Simulation summary

[r2SCAN+rVV10] HCl adsorbed on amorphous InGaZnO4 with 6.9 OH per nm², coverage 0.86 per nm², intact (remark: one small patch, and a learned potential made the glass; the surface is metastable, as it has a lower form; at best metastable, as a reacted form is lower in r2SCAN+rVV10): net Bader charge on the adsorbate = 0.00 e, vacuum level shift on adsorption = -0.29 eV
[RPBE//rev-vdW-DF2] elementary step Co(CH2CHCH2)(CO)* → Co(CO)* + CH2CHCH2* on CoSi(100) with mixed Co/Si termination (remark: the saddle has no imaginary mode on a rigid slab): activation barrier from the adsorbed reactant = 0.81 eV
[optB88-vdW on rev-vdW-DF2 geometries] Mo(110) (clean surface), ordered monolayer of the sulfonic acid C18H38O3S (R-SO3H → RSO3* + ½ H2, R = octadecyl), 2-molecule cell, 4.09 molecules/nm² (remark: not checked against measurements): reaction energy per molecule (from the uncoated surface and the gas, negative if favourable) = -4.63 eV
[PBE0-D3(BJ) on r2SCAN+rVV10 geometries] organosilicate glass (SiCOH) with one methyl group to three Si (modelled as Si30C10O55H30), one triplet O2 molecule (remark: not checked against measurements; the glass is a bond-switching model; the search can miss sites where the gas takes an electron or reacts): solution energy at the lowest site (from the free gas, negative if bound, median over 5 cells) = -0.19 eV
[r2SCAN] monoclinic HfO2 [P21/c], Ta on Hf's site, charge +1: on-site force constant of Ta (softest direction) = 30.0 eV/Å², on-site force constant of Ta (intermediate direction) = 30.4 eV/Å², on-site force constant of Ta (stiffest direction) = 31.6 eV/Å²
[ωB97M-V/SMD//B3LYP-D4 with 12 explicit outer waters] binding of C3H2O4²⁻ to [Al(C3H2O4)(H2O)4]⁺ in water to give [Al(C3H2O4)2(H2O)2]⁻ and 2 H2O, ligand, in any protonation state: malonate (remark: this method missed its lab check; the method's mean absolute error on like measurements is 1.8 log units): log10 of the binding constant at 25 °C = 8.3, standard Gibbs energy of reaction at 25 °C = -47.1 kJ/mol
[ωB97X-D3(BJ)] gaseous WH2Cl3, name: trichlorodihydridotungsten (remark: a structure keeps a stray imaginary mode): largest Cl-W-H angle = 129 degrees, H-W-H angle = 58 degrees
[rev-vdW-DF2] F in place of one Al atom 2.1 Å below the Al/Ni-terminated NiAl(110) surface, F relaxes off the site (remark: metastable, as a structure with a displaced host atom lies over 1 eV lower): height of F above the clean surface's top atoms = -2.77 Å, displacement of F from the lattice site = 1.14 Å, distance from F to the nearest Al = 1.82 Å, distance from F to the nearest Ni = 2.22 Å, Bader charge of F = -0.87 e, largest displacement of a host atom = 0.34 Å
[HSE06-D3(BJ)//r2SCAN+rVV10] amorphous Si3N4 film surface with NH2 and NH site densities of 4.3 and 4.3 nm⁻², respectively, reaction N-H* + Ru(tmm)(CO)3 → N-Ru(CO)3(tmm·H)* (Ru(tmm)(CO)3 = tricarbonyl(trimethylenemethane)ruthenium) at a full inhibitor layer of dichlorodimethylsilane (bound by SiMe2Cl2 + H* → SiC2H6Cl* + HCl; 2.6 per nm²), less one molecule per cell,, 1.16 nm² supercell (remark: not checked against measurements; its edge-sharing tetrahedra may be unusually reactive; one patch of a glass that a learned potential made; the slab has a lower form): reaction energy (from the separated reactants to the adsorbed products) = 0.03 eV
[transition-state theory on rev-vdW-DF2//r2SCAN+rVV10] bare TiN(100) surface, reaction PhSH → SPh* + H* (by S-H scission, on the surface's metal atoms; PhSH = benzenethiol), surface cell area 1.16 nm², p = 10 Pa (remark: this method missed its lab check on sticking probabilities; a structure isn't fully relaxed; assumes that the H is carried off; with estimated vibrations): log10 of the net rate per site in s⁻¹, ignoring competing reactions (150 °C) = 4.4, log10 of the net rate per site in s⁻¹, ignoring competing reactions (250 °C) = 4.3, log10 of the net rate per site in s⁻¹, ignoring competing reactions (350 °C) = 4.2, log10 of the net rate per site in s⁻¹, ignoring competing reactions (450 °C) = 3.9
[RPBE ΔSCF on r2SCAN+rVV10 geometries] Ru(0001), with a full layer of H in fcc hollows, C atom (in C2H2F3O2; bonded to H, 2 O and C) of reacted CF3COOH (turned into C2H2F3O2 (with H from the slab, on Ru)), coverage 0.99 per nm² (remark: its lab check passed, but had no case like this; other products may be lower): core-level C 1s binding energy (from the Fermi level, calibrated to one measured line) = 287.88 eV
[B2GP-PLYP-D3(BJ)//ωB97X-D3(BJ)] gas-phase electron-impact dissociative ionization e + C2F3Br → C2F3⁺ + Br + 2e, parent molecule: bromotrifluoroethylene (remark: this method's mean absolute error is over its lab check's limit; a ground state's spin is unsure): thermochemical threshold energy at 0 K = 13.38 eV